First-principles data

HISS + one-dimensional multiphonon theory with HSE06 coupling gives a Rh(In) center in bixbyite In2O3 (In site surrounded by 6 O atoms averaging 2.18 Å away, m_tot(q = +2) = 2 μB, m_tot(q = +1) = 1 μB) (remark: the carrier changes its orbital on the way; from an extrapolated curve; other routes probably dominate; such values missed their lab check badly, and real capture can be far faster) a direct MPE electron capture cross section at 300 K (initial charge +2) of 7.3e-24 cm².

HSE06 + one-dimensional multiphonon theory gives a K(Ga) center in monoclinic Ga2O3 (Ga site surrounded by 6 O atoms averaging 2.00 Å away, m_tot(q = +1) = 1 μB, m_tot(q = 0) = 0 μB) (remark: the same atoms are lower as another defect; the carrier changes its orbital on the way; other routes probably dominate; such values missed their lab check badly, and real capture can be far faster) a direct MPE electron capture cross section at 300 K (initial charge +1) of 2e-22 cm², a direct MPE electron capture cross section at 150 K (initial charge +1) of 1.1e-23 cm², a direct MPE electron capture cross section at 450 K (initial charge +1) of 2.8e-21 cm², a C_n (300 K, direct multiphonon capture, defect charge q = +1 before capture) of 4.5e-15 cm³/s and an activation energy of the electron capture cross-section near 300 K, charge state +1 of 0.15 eV.

HISS + one-dimensional multiphonon theory with HSE06 coupling gives a Ru(Si) center in 4H-SiC (hexagonal Si site, spin moment 1 μB in charge state +1 and 0 μB in charge state 0) (remark: such values missed their lab check badly, and real capture can be far faster) a hole capture cross-section σ_p at 300 K via direct multiphonon emission, defect charge q = 0 before capture of 1.2e-19 cm².

r2SCAN + one-dimensional multiphonon theory with HSE06 coupling gives Sr on Al's site in wurtzite AlN (space group P63mc) (net spin 3 μB at charge +2 and 2 μB at charge +1, in a metastable form at charge +1) (remark: the spin is unsure; one charge would lose its carrier to a band; such values missed their lab check badly, and real capture can be far faster) a hole capture cross-section σ_p at 300 K via direct multiphonon emission, defect charge q = +1 before capture of 3.3e-23 cm².

DD-r2SCAN + one-dimensional multiphonon theory with HSE06 coupling gives a Pd(Ga) center in cubic GaP (spin-polarized, total moment 3 μB at charge state 0 and 2 μB at charge state -1) (remark: the spin is unsure; from an extrapolated curve; other routes probably dominate; such values missed their lab check badly, and real capture can be far faster) a hole capture cross-section σ_p at 300 K via direct multiphonon emission, defect charge q = -1 before capture of 2.4e-20 cm².

DD-r2SCAN + one-dimensional multiphonon theory with HSE06 coupling gives Mg on Hf's site in HfO2 (space group Pca21) (net spin 0 μB at charge 0 and 1 μB at charge -1) (remark: one charge is never the lowest (negative U); the carrier changes its orbital on the way; one vibration describes it poorly; other routes probably dominate; such values missed their lab check badly, and real capture can be far faster) a hole capture cross-section σ_p at 300 K via direct multiphonon emission, defect charge q = -1 before capture of 1.8e-20 cm².

DD-r2SCAN + one-dimensional multiphonon theory with HSE06 coupling gives interstitial Fe in wurtzite GaN (space group P63mc) (net spin 5 μB at charge +3 and 4 μB at charge +2) (remark: other routes probably dominate; the repulsion is overstated; depends on where the coupling is taken; such values missed their lab check badly, and real capture can be far faster) a hole capture cross-section σ_p at 300 K via direct multiphonon emission, defect charge q = +2 before capture of 7.9e-22 cm².

DD-r2SCAN + one-dimensional multiphonon theory with HSE06 coupling predicts that a W(Al) center in alpha-Al2O3 (space group R-3c) (spin-polarized, total moment 1 μB at charge state -2 and 0 μB at charge state -3) (remark: one charge is never the lowest (negative U); one vibration describes it poorly; a lower state was found; depends on where the coupling is taken; such values missed their lab check badly, and real capture can be far faster) has a direct MPE electron capture cross section at 300 K (initial charge -2) of 4.8e-19 cm².

HSE06 + one-dimensional multiphonon theory predicts that a F(O) center in wurtzite BeO (space group P6_3mc) (total magnetic moment 1 μB for q = -2 and 0 μB for q = -3, metastable configuration at q = -3) (remark: one charge is never the lowest (negative U); the repulsion is overstated; such values missed their lab check badly, and real capture can be far faster) has a direct MPE electron capture cross section at 300 K (initial charge -2) of 2.3e-24 cm², a direct MPE electron capture cross section at 450 K (initial charge -2) of 9.6e-23 cm² and a C_n (300 K, direct multiphonon capture, defect charge q = -2 before capture) of 3.5e-17 cm³/s.

HSE06 + one-dimensional multiphonon theory gives the As(Ga)–V(Ga) pair in zinc-blende GaAs (space group F-43m) (spin-polarized, total moment 0 μB at charge state -1 and 1 μB at charge state -2) (remark: such values missed their lab check badly, and real capture can be far faster) a direct MPE electron capture cross section at 300 K (initial charge -1) of 3.5e-15 cm², a direct MPE electron capture cross section at 150 K (initial charge -1) of 3.4e-15 cm², a direct MPE electron capture cross section at 450 K (initial charge -1) of 3.2e-15 cm², a C_n (300 K, direct multiphonon capture, defect charge q = -1 before capture) of 1.7e-07 cm³/s and an activation energy of the electron capture cross-section near 300 K, charge state -1 of 0.00 eV.

HSE06 + one-dimensional multiphonon theory predicts that a Ru(Zn) center in zincite (ZnO) (total magnetic moment 0 μB for q = +2 and 1 μB for q = +1, metastable configuration at q = +1) (remark: a lower electronic state was found; from an extrapolated curve; other routes probably dominate; such values missed their lab check badly, and real capture can be far faster) has a direct MPE electron capture cross section at 300 K (initial charge +2) of 2.6e-15 cm², a direct MPE electron capture cross section at 150 K (initial charge +2) of 3.6e-15 cm², a direct MPE electron capture cross section at 450 K (initial charge +2) of 2e-15 cm², a C_n (300 K, direct multiphonon capture, defect charge q = +2 before capture) of 6e-08 cm³/s and an activation energy of the electron capture cross-section near 300 K, charge state +2 of -0.01 eV.

r2SCAN + one-dimensional multiphonon theory with HSE06 coupling gives a P(i) center in zinc-blende InP (spin-polarized, total moment 0 μB at charge state +3 and 1 μB at charge state +2) (remark: one charge is never the lowest (negative U); one vibration describes it poorly; from an extrapolated curve; other routes probably dominate; depends on where the coupling is taken; such values missed their lab check badly, and real capture can be far faster) a direct MPE electron capture cross section at 300 K (initial charge +3) of 9.3e-16 cm².

r2SCAN + one-dimensional multiphonon theory with HSE06 coupling gives the F(O)–W(In) pair in ZnGaInO4 (space group P2/m) (ordered cation sublattice, In site [6 O, avg. 2.19 Å] and O site [1 Ga + 3 In, avg. 2.15 Å], net moment 1 μB (charge +3) and 2 μB (charge +2)) (remark: the pair isn't bound at some charges; the repulsion is overstated; such values missed their lab check badly, and real capture can be far faster) a hole capture cross-section σ_p at 300 K via direct multiphonon emission, defect charge q = +2 before capture of 2.9e-24 cm².

HSE06 + one-dimensional multiphonon theory gives As on O's site in monoclinic ZrO2 (space group P21/c) (on the O site with 3 Zr neighbours at a mean 2.09 Å, net spin 1 μB at charge +2 and 0 μB at charge +1) (remark: it has rearranged away from the named sites; one charge is never the lowest (negative U); other routes probably dominate; depends on where the coupling is taken; such values missed their lab check badly, and real capture can be far faster) a direct MPE electron capture cross section at 300 K (initial charge +2) of 1.4e-22 cm², a direct MPE electron capture cross section at 150 K (initial charge +2) of 8.6e-23 cm², a direct MPE electron capture cross section at 450 K (initial charge +2) of 5.1e-22 cm², a C_n (300 K, direct multiphonon capture, defect charge q = +2 before capture) of 9.7e-16 cm³/s and an activation energy of the electron capture cross-section near 300 K, charge state +2 of 0.06 eV.

r2SCAN + one-dimensional multiphonon theory with HSE06 coupling predicts that a F(O) center in Si2N2O (space group Cmc2_1) (total magnetic moment 1 μB for q = 0 and 0 μB for q = -1, metastable configuration at q = 0) (remark: one charge is never the lowest (negative U); it has rearranged away from the named sites; one vibration describes it poorly; from an extrapolated curve; other routes probably dominate; near or past the s-wave limit, so it only shows fast capture; such values missed their lab check badly, and real capture can be far faster) has a hole capture cross-section σ_p at 300 K via direct multiphonon emission, defect charge q = -1 before capture of 2.4e-13 cm².

HISS + one-dimensional multiphonon theory with HSE06 coupling gives the P(Si)–V(N) pair in β-Si3N4 (N site surrounded by 3 Si atoms averaging 1.74 Å away, m_tot(q = -2) = 0 μB, m_tot(q = -3) = 1 μB) (remark: a lower electronic state was found; it has rearranged away from the named sites; the repulsion is overstated; such values missed their lab check badly, and real capture can be far faster) a direct MPE electron capture cross section at 300 K (initial charge -2) of 1.6e-20 cm².

r2SCAN + one-dimensional multiphonon theory with HSE06 coupling gives a Sc(Ti) center in anatase TiO2 (spin-polarized, total moment 1 μB at charge state 0 and 0 μB at charge state -1) (remark: the same atoms are lower as another defect; other routes probably dominate; such values missed their lab check badly, and real capture can be far faster) a direct MPE electron capture cross section at 300 K (initial charge 0) of 8e-23 cm².

HISS + one-dimensional multiphonon theory with HSE06 coupling gives the Au(Si)–Na(i) pair in c-Si (total magnetic moment 0 μB for q = 0 and 1 μB for q = -1, metastable configuration at q = 0) (remark: the spin is unsure; a lower electronic state was found; the carrier changes its orbital on the way; other routes probably dominate; such values missed their lab check badly, and real capture can be far faster) a direct MPE electron capture cross section at 300 K (initial charge 0) of 1.4e-22 cm².

HISS + one-dimensional multiphonon theory with HSE06 coupling predicts that a Ru(Cd) center in zinc-blende CdTe (total magnetic moment 3 μB for q = +1 and 4 μB for q = 0, metastable configuration at q = +1) (remark: a lower electronic state was found; one charge would lose its carrier to a band; from an extrapolated curve; such values missed their lab check badly, and real capture can be far faster) has a hole capture cross-section σ_p at 300 K via direct multiphonon emission, defect charge q = 0 before capture of 2.4e-15 cm².

HISS + one-dimensional multiphonon theory with HSE06 coupling gives the Mg(Si)–V(O) pair in α-quartz SiO2 (total magnetic moment 0 μB for q = 0 and 1 μB for q = -1, metastable configuration at q = 0) (remark: it has rearranged away from the named sites; one vibration describes it poorly; other routes probably dominate; such values missed their lab check badly, and real capture can be far faster) a hole capture cross-section σ_p at 300 K via direct multiphonon emission, defect charge q = -1 before capture of 1.1e-21 cm².

HISS + one-dimensional multiphonon theory with HSE06 coupling gives a Ge(La) center in A-La2O3 (total magnetic moment 1 μB for q = 0 and 0 μB for q = -1, metastable configuration at q = -1) (remark: one charge is never the lowest (negative U); one vibration describes it poorly; the host also self-traps holes; other routes probably dominate; such values missed their lab check badly, and real capture can be far faster) a hole capture cross-section σ_p at 300 K via direct multiphonon emission, defect charge q = -1 before capture of 4.4e-21 cm².

HSE06 + one-dimensional multiphonon theory predicts that a C(B) center in cubic BN (spin-polarized, total moment 1 μB at charge state 0 and 0 μB at charge state -1) (remark: one charge is never the lowest (negative U); from an extrapolated curve; other routes probably dominate; such values missed their lab check badly, and real capture can be far faster) has a hole capture cross-section σ_p at 300 K via direct multiphonon emission, defect charge q = -1 before capture of 2.6e-17 cm², a hole capture cross-section σ_p at 150 K via direct multiphonon emission, defect charge q = -1 before capture of 4.5e-17 cm², a hole capture cross-section σ_p at 450 K via direct multiphonon emission, defect charge q = -1 before capture of 2.5e-17 cm², a hole capture coefficient C_p at 300 K by direct multiphonon capture, initial charge state -1 of 3e-10 cm³/s and an E_a of the hole-capture cross-section σ_p(T) around 300 K (initial charge state q = -1) of -0.01 eV.